r2SCAN+rVV10 run on a-InGaZnO4 (6.9 OH/nm²), surface Ga atom (bonded to 4 O, and to Cl of the adsorbate; 2.0 Å below the adsorbate-free surface's top heavy atom) beside reacted SiCl4 (split into Cl3Si (on O) and Cl (on Ga)), coverage 0.86 per nm² (remark: one small patch, and a learned potential made the glass; the surface is metastable, as it has a lower form; other products may be lower) finished: distance from Ga to its nearest bonded O neighbour = 1.87 angstrom, longest Ga–O bond length = 1.98 angstrom, Ga(surface)-Cl(adsorbate) bond distance = 2.32 angstrom